DFT (r2SCAN) run on CdAl5O8 in F-43m, No. 216 finished: lowest plasma energy ħω_p over all polarisations = 3.01 eV, ratio of the second-largest to the largest principal plasma energy = 1, flat-surface absorptance averaged over the solar spectrum = 62 %, light transmittance τv of a layer of thickness 10 nm under daylight illumination = 94 %, plasmonic quality factor −ε1/ε2 at 633 nm = 0.00, reflectivity at 633 nm = 1 %
DFT (r2SCAN) run on Bi12ScO20 in I23, No. 197 finished: lowest plasma energy ħω_p over all polarisations = 1.17 eV, ratio of the second-largest to the largest principal plasma energy = 1, flat-surface absorptance averaged over the solar spectrum = 83 %, light transmittance τv of a layer of thickness 10 nm under daylight illumination = 90 %, plasmonic quality factor −ε1/ε2 at 633 nm = 0.00, reflectivity at 633 nm = 17 %
DFT (PBEsol) run on Cu3TiTe4 in P-43m, wavelength: 633, thickness: 10 finished: lowest plasma energy ħω_p over all polarisations = 2.46 eV, ratio of the second-largest to the largest principal plasma energy = 1, reflectivity at 633 nm = 46 %, plasmonic quality factor −ε1/ε2 at 633 nm = 0.00, L* value = 71, redness (a*) = 2
DFT (r2SCAN) run on Ca2Pd3Ge in R-3m, No. 166, wavelength: 1240, thickness: 10 finished: lowest plasma energy ħω_p over all polarisations = 3.50 eV, ratio of the second-largest to the largest principal plasma energy = 0.66, reflectivity at 1240 nm = 69 %, plasmonic quality factor −ε1/ε2 at 1240 nm = 0.10, L* value = 83, redness (a*) = -1
DFT (r2SCAN) run on 2H-TaSe2 finished: lowest plasma energy ħω_p over all polarisations = 1.06 eV, ratio of the second-largest to the largest principal plasma energy = 1, flat-surface absorptance averaged over the solar spectrum = 70 %, light transmittance τv of a layer of thickness 10 nm under daylight illumination = 65 %, plasmonic quality factor −ε1/ε2 at 633 nm = 0.00, reflectivity at 633 nm = 23 %
DFT (r2SCAN) run on cubic perovskite BaFeO3 finished: lowest plasma energy ħω_p over all polarisations = 3.31 eV, ratio of the second-largest to the largest principal plasma energy = 1, flat-surface absorptance averaged over the solar spectrum = 58 %, light transmittance τv of a layer of thickness 10 nm under daylight illumination = 36 %, plasmonic quality factor −ε1/ε2 at 633 nm = 0.00, reflectivity at 633 nm = 36 %
DFT (PBEsol) run on Sr5Sn3 in I4/mcm, No. 140, wavelength: 633, thickness: 10 finished: lowest plasma energy ħω_p over all polarisations = 0.69 eV, ratio of the second-largest to the largest principal plasma energy = 1, reflectivity at 633 nm = 56 %, plasmonic quality factor −ε1/ε2 at 633 nm = 0.00, L* value = 80, redness (a*) = -3
DFT (PBEsol) run on Sr2SnBi2 in Immm, No. 71, wavelength: 1550, thickness: 10 finished: lowest plasma energy ħω_p over all polarisations = 1.98 eV, ratio of the second-largest to the largest principal plasma energy = 0.68, reflectivity at 1550 nm = 50 %, plasmonic quality factor −ε1/ε2 at 1550 nm = 0.10, L* value = 79, redness (a*) = -1
DFT (PBEsol) run on HfTaN in P4/nmm, No. 129, wavelength: 555, thickness: 200 finished: lowest plasma energy ħω_p over all polarisations = 4.44 eV, ratio of the second-largest to the largest principal plasma energy = 1, reflectivity at 555 nm = 57 %, plasmonic quality factor −ε1/ε2 at 555 nm = 0.41, L* value = 79.9, redness (a*) = 0.00
DFT (PBEsol) run on GaNb3N4 in Pm-3m, No. 221, wavelength: 800, thickness: 10 finished: lowest plasma energy ħω_p over all polarisations = 8.19 eV, ratio of the second-largest to the largest principal plasma energy = 1, reflectivity at 800 nm = 91 %, plasmonic quality factor −ε1/ε2 at 800 nm = 3.13, L* value = 94, redness (a*) = -4
DFT (r2SCAN) run on Fe4AlSi3 in P4/mmm, No. 123 finished: lowest plasma energy ħω_p over all polarisations = 4.42 eV, ratio of the second-largest to the largest principal plasma energy = 1, flat-surface absorptance averaged over the solar spectrum = 53 %, light transmittance τv of a layer of thickness 10 nm under daylight illumination = 24 %, plasmonic quality factor −ε1/ε2 at 633 nm = 0.00, reflectivity at 633 nm = 44 %
DFT (r2SCAN) run on SrRuO3 in Pnma finished: lowest plasma energy ħω_p over all polarisations = 2.92 eV, ratio of the second-largest to the largest principal plasma energy = 0.95, flat-surface absorptance averaged over the solar spectrum = 68 %, light transmittance τv of a layer of thickness 10 nm under daylight illumination = 70 %, plasmonic quality factor −ε1/ε2 at 633 nm = 0.00, reflectivity at 633 nm = 21 %
DFT (PBEsol) run on H-phase Ti2AlC, wavelength: 555, thickness: 200 finished: lowest plasma energy ħω_p over all polarisations = 2.13 eV, ratio of the second-largest to the largest principal plasma energy = 1, reflectivity at 555 nm = 44 %, plasmonic quality factor −ε1/ε2 at 555 nm = 0.00, L* value = 73, redness (a*) = -3
DFT (PBEsol) run on ZrTa2C3 in P-3m1, No. 164, wavelength: 633, thickness: 10 finished: lowest plasma energy ħω_p over all polarisations = 6.25 eV, ratio of the second-largest to the largest principal plasma energy = 0.99, reflectivity at 633 nm = 49 %, plasmonic quality factor −ε1/ε2 at 633 nm = 0.46, L* value = 63, redness (a*) = 17
DFT (r2SCAN) run on ordered Ta0.25Nb0.75Te2 in P2/m, No. 10 finished: lowest plasma energy ħω_p over all polarisations = 1.51 eV, ratio of the second-largest to the largest principal plasma energy = 0.67, plasmonic quality factor −ε1/ε2 at 633 nm = 0.00
DFT (r2SCAN) run on Sr3Hg2 in P4/mbm, No. 127 finished: lowest plasma energy ħω_p over all polarisations = 2.67 eV, ratio of the second-largest to the largest principal plasma energy = 0.77, flat-surface absorptance averaged over the solar spectrum = 29 %, light transmittance τv of a layer of thickness 10 nm under daylight illumination = 45.9 %, plasmonic quality factor −ε1/ε2 at 555 nm = 1.15, reflectivity at 555 nm = 67 %
DFT (PBEsol) run on CaLaGe3 in Fmmm, No. 69, wavelength: 555, thickness: 200 finished: lowest plasma energy ħω_p over all polarisations = 1.30 eV, ratio of the second-largest to the largest principal plasma energy = 0.86, reflectivity at 555 nm = 47 %, plasmonic quality factor −ε1/ε2 at 555 nm = 0.00, L* value = 74.2, redness (a*) = 0.00
DFT (PBEsol) run on YPt2Sn in P63/mmc, No. 194, wavelength: 555, thickness: 200 finished: lowest plasma energy ħω_p over all polarisations = 3.29 eV, ratio of the second-largest to the largest principal plasma energy = 1, reflectivity at 555 nm = 39 %, plasmonic quality factor −ε1/ε2 at 555 nm = 0.00, L* value = 69.2, redness (a*) = 9
DFT (r2SCAN) run on Sc2HfN3 in Immm, No. 71 finished: lowest plasma energy ħω_p over all polarisations = 5.66 eV, ratio of the second-largest to the largest principal plasma energy = 0.98, flat-surface absorptance averaged over the solar spectrum = 37 %, light transmittance τv of a layer of thickness 10 nm under daylight illumination = 95 %, plasmonic quality factor −ε1/ε2 at 633 nm = 2.71, reflectivity at 633 nm = 71 %
DFT (r2SCAN) run on Th2IrBr2 in R-3m finished: lowest plasma energy ħω_p over all polarisations = 0.43 eV, ratio of the second-largest to the largest principal plasma energy = 1, flat-surface absorptance averaged over the solar spectrum = 67 %, light transmittance τv of a layer of thickness 10 nm under daylight illumination = 64 %, plasmonic quality factor −ε1/ε2 at 633 nm = 0.00, reflectivity at 633 nm = 22 %
DFT (r2SCAN) run on NiPdTe in Pnma, No. 62 finished: lowest plasma energy ħω_p over all polarisations = 3.18 eV, ratio of the second-largest to the largest principal plasma energy = 0.73
DFT (r2SCAN) run on ScTiN2 in R-3m, No. 166 finished: lowest plasma energy ħω_p over all polarisations = 5.61 eV, ratio of the second-largest to the largest principal plasma energy = 1, flat-surface absorptance averaged over the solar spectrum = 46 %, light transmittance τv of a layer of thickness 10 nm under daylight illumination = 70 %, plasmonic quality factor −ε1/ε2 at 633 nm = 0.10, reflectivity at 633 nm = 25 %
DFT (PBEsol) run on Sc4C2As in Cmcm, wavelength: 633, thickness: 10 finished: lowest plasma energy ħω_p over all polarisations = 1.31 eV, ratio of the second-largest to the largest principal plasma energy = 0.91, reflectivity at 633 nm = 42 %, plasmonic quality factor −ε1/ε2 at 633 nm = 0.00, L* value = 71, redness (a*) = -1
DFT (r2SCAN) run on TiOF in P4/mmm, No. 123 finished: lowest plasma energy ħω_p over all polarisations = 3.40 eV, ratio of the second-largest to the largest principal plasma energy = 1, flat-surface absorptance averaged over the solar spectrum = 32 %, light transmittance τv of a layer of thickness 10 nm under daylight illumination = 90 %, plasmonic quality factor −ε1/ε2 at 633 nm = 4.65, reflectivity at 633 nm = 60 %
DFT (r2SCAN) run on Heusler AgAuZn2, wavelength: 633, thickness: 10 finished: lowest plasma energy ħω_p over all polarisations = 9.30 eV, ratio of the second-largest to the largest principal plasma energy = 1, reflectivity at 633 nm = 93 %, plasmonic quality factor −ε1/ε2 at 633 nm = 7.08, L* value = 84, redness (a*) = 24
DFT (PBEsol) run on Ti4MoTe4 in I4/m, No. 87, wavelength: 633, thickness: 10 finished: lowest plasma energy ħω_p over all polarisations = 2.13 eV, ratio of the second-largest to the largest principal plasma energy = 0.91, reflectivity at 633 nm = 51 %, plasmonic quality factor −ε1/ε2 at 633 nm = 0.00, L* value = 74, redness (a*) = 3
r²SCAN+rVV10 run on RbCu4Se3 in P4/mmm, No. 123 finished: lowest plasma energy ħω_p over all polarisations = 1.16 eV, ratio of the second-largest to the largest principal plasma energy = 1, flat-surface absorptance averaged over the solar spectrum = 73 %, light transmittance τv of a layer of thickness 10 nm under daylight illumination = 72 %, plasmonic quality factor −ε1/ε2 at 633 nm = 0.00, reflectivity at 633 nm = 18 %
DFT (r2SCAN) run on La2NF in R-3m, No. 166 finished: lowest plasma energy ħω_p over all polarisations = 2.63 eV, ratio of the second-largest to the largest principal plasma energy = 1, flat-surface absorptance averaged over the solar spectrum = 38 %, light transmittance τv of a layer of thickness 10 nm under daylight illumination = 68 %, plasmonic quality factor −ε1/ε2 at 633 nm = 1.36, reflectivity at 633 nm = 68 %
DFT (r2SCAN) run on Ba3Nb4O12 in Im-3m finished: lowest plasma energy ħω_p over all polarisations = 3.59 eV, ratio of the second-largest to the largest principal plasma energy = 1, flat-surface absorptance averaged over the solar spectrum = 55 %, light transmittance τv of a layer of thickness 10 nm under daylight illumination = 98 %, plasmonic quality factor −ε1/ε2 at 633 nm = 0.00, reflectivity at 633 nm = 0.00 %
r²SCAN+rVV10 run on PbGe3 in P-4m2, No. 115, wavelength: 1000, thickness: 10 finished: lowest plasma energy ħω_p over all polarisations = 1.70 eV, ratio of the second-largest to the largest principal plasma energy = 1, reflectivity at 1000 nm = 47 %, plasmonic quality factor −ε1/ε2 at 1000 nm = 0.00, L* value = 72, redness (a*) = 1
DFT (PBEsol) run on Ca3N in P63/mcm, No. 193, wavelength: 1064, thickness: 10 finished: lowest plasma energy ħω_p over all polarisations = 2.84 eV, ratio of the second-largest to the largest principal plasma energy = 0.73, optical transmission window width above the lowest-energy plasmon = 0.00 eV, reflectivity at 1064 nm = 81 %, plasmonic quality factor −ε1/ε2 at 1064 nm = 1.96, L* value = 52
r²SCAN+rVV10 run on Sr2Y3Te6 in C2/m finished: lowest plasma energy ħω_p over all polarisations = 2.22 eV, ratio of the second-largest to the largest principal plasma energy = 0.99, flat-surface absorptance averaged over the solar spectrum = 74 %, light transmittance τv of a layer of thickness 10 nm under daylight illumination = 79 %, plasmonic quality factor −ε1/ε2 at 633 nm = 0.00, reflectivity at 633 nm = 20 %